{"formula": "clean rutile SnO2(110) slab", "case": "ordered monolayer of the amine C18H39N (R-NH2 → RNH2*, R = octadecyl)", "xc": "BEEF-vdW on rev-vdW-DF2 geometries", "remark": "this kind of calculation missed its lab check; sensitive to the slab's thickness; at one density or more, not every molecule is bonded to the surface", "packing density with the lowest energy per molecule (out of 2.33, 3.11 and 4.66) [molecules/nm²]": 2.33}
{"formula": "the reactant complex of the gas-phase protolysis Ti(OH)3Br + H2O → Ti(OH)4 + HBr", "case": "singlet", "xc": "ωB97X-D3(BJ)", "H-Br distance (bond that the reaction forms) [Å]": 2.67, "H-Br Mayer bond order (bond that the reaction forms)": 0.04}